DFT results

| Formula | System | Theory | Remark | Quadrupole coupling C_Q of ¹⁷O [MHz] |
|---|---|---|---|---|
| amorphous InGaZnO4 (a-InGaZnO4) | O atom (bonded to 2 In and 1 Ga; to 2 In, 1 Ga and 1 Zn without the defect; 2.74 Å from the defect) at an O vacancy holding one H (charge +1; as H on metal; the missing O was bonded to 2 In and 2 Zn; nearest metals Zn at 1.9 Å, In at 2.0 Å, In at 2.4 Å, Zn at 2.5 Å and Zn at 3.8 Å) | LAK on r2SCAN geometries | such values missed their lab check; a learned potential made the glass | 4.72 |